Calculated properties

[DFT-r2SCAN] amorphous InGaZnO4 (cooled at 3 K/ps), Ga atom (neighbours O at 1.85, 1.88 and 1.92 Å; H at 1.93 Å; nearest metal Ga at 2.59 Å; 1.86 Å from the defect) with the most spin in its sphere at an O vacancy holding one H (charge 0; as H on metal; the missing O was bonded to 3 Ga; nearest metals Ga at 1.7 Å, Ga at 1.9 Å, Ga at 2.2 Å, Ga at 3.0 Å and Zn at 3.4 Å) (remark: a learned potential made the glass; this form is never the stable one in HSE06): l = 0 component of the spin population in the atom's PAW augmentation sphere = 0.071 electrons, α minus β p-electron population in the atom's PAW sphere = 0.071 electrons, d contribution to the atomic spin moment inside the PAW sphere = 0.013 electrons